[DFT (r2SCAN)] NiCu14Au [Amm2, orthorhombic]: 3d orbital population per Ni atom (occupied states) = 9.0, occupied Ni 3d band centre relative to EF = -1.32 eV, 3d orbital population per Cu atom (occupied states) = 9.8, occupied Cu 3d band centre relative to EF = -2.90 eV, 5d orbital population per Au atom (occupied states) = 9.7, occupied Au 5d band centre relative to EF = -5.47 eV
[DFT (r2SCAN)] Hf2Rh9Sn [P4/mmm, tetragonal]: 5p orbital population per Sn atom (occupied states) = 2.5, occupied Sn 5p band centre relative to EF = -4.36 eV
[DFT (r2SCAN)] Y2Si2O7 [P21/m]: 4d orbital population per Y atom (occupied states) = 1.1, DOS-weighted average of E − E_VBM over occupied Y 4d states = -2.64 eV, 3p orbital population per Si atom (occupied states) = 0.9, DOS-weighted average of E − E_VBM over occupied Si 3p states = -3.75 eV, 2p orbital population per O atom (occupied states) = 5.1, DOS-weighted average of E − E_VBM over occupied O 2p states = -2.20 eV
[DFT (r2SCAN)] Nd2MgSnO6 [P2_1/c, monoclinic]: 2p orbital population per O atom (occupied states) = 5.1, DOS-weighted average of E − E_VBM over occupied O 2p states = -1.48 eV